Simulation summary

formula  symmetry  system  method  remark  result
polar orthorhombic (Pca21) Hf0.5Zr0.5O2 with Ho on 12.5% of the cation sites and compensating vacancies on 3.12% of the O sites  -  stress-free, one quasi-random Hf14Zr14Ho4O62 cell, uniform polarization reversal through the tetragonal structure  HSE06 on r2SCAN+rVV10 geometries  not checked against measurements; the reversed state isn't stable  barrier height to the tetragonal (t) phase 21.6 meV per formula unit
atomic H adsorbed on Al-terminated RuAl(100) precovered with 20.5 H per nm²  -  1.07 nm² cell  optB88-vdW//rev-vdW-DF2  the same calculation in rev-vdW-DF2 missed its lab check on clean surfaces  E<sub>form</sub> (ref. H<sub>2</sub>(g)) -0.14 eV; shift in adsorption energy vs. the clean surface (positive if weaker) 0.11 eV
hafnium carbide  #225  iron impurity atoms dissolved, Δμ<sub>i</sub> ≤ 0 and vacancy E<sub>f</sub> ≥ 0 as the only bounds on the rich limits, no limits from other compounds  optB86b-vdW on r2SCAN geometries  not checked against measurements  Q<sub>int</sub> (equilibrium, Hf-rich, from the most stable site) 2.89 eV; Q<sub>int</sub> (equilibrium, C-rich, from the most stable site) 4.30 eV
alpha-alumina  -  Mg–Zn complex (Mg<sub>Al</sub>–Zn<sub>Al</sub>), charge -1, spin 1/2, about C1 symmetry, nucleus: Mg with 6 O at 1.93 to 2.09 Å, part of the defect, 1.98 Å from the atom with the most spin  HSE06 hybrid DFT  HSE06, which gave the structure, may spread the hole too far; the sign means little, as η is near 1  ²⁵Mg nuclear quadrupole coupling constant 4.23 MHz; asymmetry of the EFG tensor 0.94
hexagonal gallium nitride  -  Si–Zn complex (Si<sub>Ga</sub>–Zn<sub>Ga</sub>), charge 0, atom: Zn with 4 N at 2.00 to 2.10 Å, part of the defect  HSE06 ΔSCF on r2SCAN geometries  such values missed their lab check, which had only other elements  Zn 2p core-level binding energy shift relative to substitutional Zn on the Ga site in charge state -1 0.57 eV
aqueous [Pd(C2H7NO)2]²⁺  -  square planar, singlet, ligand bound by 2 alcohol OH and 2 amine N, protonated at coordinated alcohol O ×2; ligand, in any protonation state: ethanolamine  B3LYP-D4/C-PCM with 12 explicit outer waters  -  mean coordination bond length ⟨Pd–N(amine)⟩ 2.018 Å; average bond distance between Pd and the ligand's alcohol OH group 2.091 Å; no. of H-bonds donated to outer H₂O 6; number of H-bonds accepted from outer-shell waters 1
bare TiN (100) substrate  -  surface Ti atom (bonded to 5 N, and to N of the adsorbate; 0.1 Å below the adsorbate-free surface's top heavy atom; one of 2 alike) beside the adsorbed product of the step Zr(NEtMe)4 → Zr(NEtMe)3* + NEtMe*, adsorbate coverage of 0.86 per nm²  RPBE ΔSCF on r2SCAN+rVV10 geometries  its lab check passed, but had no case like this; its calibration, in a metal, may not carry over; the product may have lower forms  Ti 2p3/2 core-level binding energy (CLBE, Fermi-level reference, aligned to one measured peak) 454.69 eV
monoclinic zirconia  #14  Hf–H complex (Hf<sub>Zr</sub>–H<sub>i</sub>), charge +1, atom: Hf with 7 O at 2.07 to 2.18 Å and 1 H at 2.35 Å, part of the defect  r2SCAN meta-GGA  -  ground-state Bader charge of Hf 2.64 e
GaN (wurtzite), Zn content 8.33% and Zr content 8.33% of cation sites  -  (0001) film, biaxial strain ε = +2%, one quasi-random cation arrangement in a Ga<sub>40</sub>Zn<sub>4</sub>Zr<sub>4</sub>N<sub>48</sub> cell  HSE06 on r2SCAN+rVV10 geometries  this method missed its lab check  theoretical VBM–CBM gap (counting any defect levels) 2.74 eV
a-GaZnO (Ga:Zn = 1:2)  -  O atom (bonded to 2 Ga and 1 Zn; 3.44 Å from the defect) at an O vacancy holding one H (charge +1; as H on metal; the missing O was bonded to 4 Zn; nearest metals Zn at 1.7 Å, Zn at 1.9 Å, Zn at 2.1 Å, Zn at 2.4 Å and Zn at 3.4 Å)  r2SCAN meta-GGA  such values missed their lab check; a learned potential made the glass; the sign means little, as η is near 1  NQCC C_Q for ¹⁷O 4.47 MHz; asymmetry η<sub>Q</sub> of the quadrupole coupling tensor 0.94
isolated B adatom on Pt(111)  -  -  r2SCAN+rVV10  this method missed its lab check on barriers; the program warned about an electronic state  hopping diffusion barrier E<sub>hop</sub> along the lowest-barrier direction 0.533 eV
silanol-terminated SiO<sub>2</sub>(101) in the α-cristobalite structure, α<sub>OH</sub> = 4.9 OH/nm² (single silanols only)  -  reaction O-H* + O-ZrCl3* → (O)2ZrCl2* + HCl (later ligand exchange; following O-H* + ZrCl4 → O-ZrCl3* + HCl; the grafted Zr is bonded to one O and one OH of the surface), lateral cell area of 1.63 nm²  ωB97M-V//r2SCAN+rVV10  r2SCAN+rVV10 missed its lab check on barriers  reaction barrier 0.79 eV; energy barrier of the reverse surface reaction, from adsorbed products 0.26 eV; energetic span of the reaction path, desorption included (largest rise from any state to a later one) 0.79 eV
PtAl2  Fm-3m  Br trapped at a vacancy of Al, Br next to 4 Pt and 6 Al  r2SCAN meta-GGA  rough, from a coarse k-mesh  V<sub>rel</sub> 10.4 Å³
a-InGaO (In:Ga = 1:5)  -  O atom (neighbours Ga at 1.83 Å (which has 5 O), Ga at 1.89 Å (4 O), Ga at 1.99 Å (6 O)), undefected host, quenched structure no. 2, broadening width 1 eV, energies corrected to reproduce the experimental peak in ZnO  r2SCAN with half a core hole  such values missed their lab check; a learned potential made the glass  O K-edge absorption onset at a cross section of 0.25 Mb 532.87 eV; O K-edge absorption centroid position in the 528–548 eV window 539.50 eV; location of the 1st of 2 maxima in the O K-edge absorption cross-section 534.8 eV; O K-edge absorption peak energy (2nd of 2 peaks) 540.0 eV
Ge(100)-(2×1):H with one H per dimer atom  -  etch step (*Ge)2(*GeH)GeH + HCl(g) → (*Ge)2GeHCl + *GeH2 (HCl breaking the Ge-Ge dimer bond), 1.28 nm² slab model  r2SCAN+rVV10  -  change in zero-point energy from the adsorbed reactant to the transition state -0.07 eV; change in zero-point energy upon adsorption, before reaction 0.03 eV
amorphous InGaZnO<sub>4</sub> surface model (OH coverage = 6.9 nm⁻²)  -  band of the O-H stretch of weakly hydrogen-bonded OH bonded to two Zn (the higher in wavenumber of 2 such; one mode per cell) at the reacting site before the step O-MoO2Cl* + H2O → O-MoO2(OH)* + HCl (earlier: MoO2Cl2 binds at O-H and loses Cl as HCl), A<sub>cell</sub> = 1.2 nm²  rev-vdW-DF2  not checked against measurements; one small patch, and a learned potential made the glass  IR intensity per cell from the dynamic dipole normal to the surface 33 km/mol
CuAu-ordered GaAlAs2  P-4m2  K on Ga's site, an ordered alloy  r2SCAN meta-GGA  -  Bader charge on K for defect charge state q = +1 0.75 e; Bader charge on K for defect charge state q = -1 0.72 e; Bader charge on K for defect charge state q = -2 0.72 e
diamond cubic silicon  #227  S–Sn complex (S<sub>Si</sub>–Sn<sub>Si</sub>), charge +1, spin 1/2, about C3v symmetry, nucleus: Si with 4 Si at 2.35 to 2.36 Å, 8.12 Å from the atom with the most spin, mean of 3 alike  DD-PBE0 on HSE06 geometries  probably depends on the cell's size; the isotropic part lacks core polarization  Fermi-contact hyperfine coupling a for silicon-29 -9.91 MHz; anisotropic HF interaction constant b for ²⁹Si (defined by A∥ = a + 2b) -0.24 MHz
monoclinic hafnium oxide  #14  Ba–S complex (Ba<sub>Hf</sub>–S<sub>O</sub>), charge -1, spin 1/2, on the O site with 3 Hf at a mean 2.08 Å, about C1 symmetry, nucleus: Hf with 7 O at 2.05 to 2.24 Å and 1 S at 2.71 Å, 2.71 Å from the atom with the most spin  PBEsol on HSE06 geometries  this charge is never the stable one  Voronoi spin population of the atom -0.004 electrons
saddle point for breaking the Zr-O bond of the Zr(OH)<sub>3</sub>-OZr(OH)<sub>3</sub> cluster (ZrO<sub>2</sub> model) by the OH⁻ anion in water  -  2 further explicit waters, etchant at 1 mol/L, hydrolysis; at this point: Zr-O breaks  ωB97M-V/SMD//B3LYP-D4  -  WBI of the Zr–O bond to the leaving group 0.06; IAO charge on the central Zr atom 1.74 e; IAO atomic charge on the departing O atom -0.89 e
amorphous In-Ga-Zn oxide (In:Ga:Zn = 1:4:1)  -  O atom (neighbours Ga at 1.84 Å (which has 4 O), Zn at 1.99 Å (4 O), In at 2.11 Å (6 O); 2.58 Å from the defect) at an O vacancy (charge 0; the missing O was bonded to 2 Ga and 1 Zn; nearest metals Ga at 1.5 Å, Ga at 1.6 Å, Zn at 2.2 Å, Zn at 3.6 Å and Zn at 3.6 Å)  LAK ΔSCF on r2SCAN geometries  not checked against measurements; a learned potential made the glass  O 1s XPS binding energy shift vs. the mean over O atoms in the defect-free film -0.32 eV
amorphous form of In<sub>2</sub>O<sub>3</sub>  -  In atom (bonded to 6 O; 3.55 Å from the defect) at an O vacancy with one H 3.8 Å away (charge -1; as H on metal; the missing O was bonded to 3 In; the metals nearest to the vacant site are In at 1.8 Å, In at 1.9 Å, In at 2.2 Å, In at 3.5 Å and In at 3.5 Å)  HSE06 on r2SCAN geometries  such values missed their lab check, which had only other elements; a learned potential made the glass; it may ionize in a larger cell; metals trap two of the electrons, and in HSE06 such forms are almost never as stable as charge +1  ¹¹⁵In NQCC (C_Q) 211 MHz
LiNbO3-type lithium tantalate  -  Pt interstitial defect (Pt<sub>i</sub>)  DD-RSH-CAM  a lower state may be missing; a further charge may be stable; the carriers may be the host's own; a charge may not be stable; the guest may have taken a host atom's site; this method missed its lab check  highest stable defect charge state 6 e
monoclinic arsenic triselenide  #14  substitutional Li impurity at the As site (Li<sub>As</sub>), occupying the 4e lattice site, which has 3 selenium nearest neighbours at 2.42 Å on average, grown to best favour this defect, with lithium and arsenic chemical potentials of -2.22 eV and -0.34 eV measured from their elemental values  r2SCAN+rVV10 with HSE06 band edges  not checked against measurements  formation energy at the VBM for charge state +2 0.18 eV; formation energy at the VBM for charge state +1 0.74 eV; formation energy at the VBM for charge state 0 1.16 eV; formation energy at the VBM for charge state -1 2.34 eV; formation energy at the VBM for charge state -2 3.31 eV; formation energy for E<sub>F</sub> in the middle of the band gap 1.16 eV